SbScTi [#139] | PBE | average volume per atom 21 A^3/atom
Ba3CuIrO6 [C2/c] | r2SCAN | average volume per atom 16 A^3/atom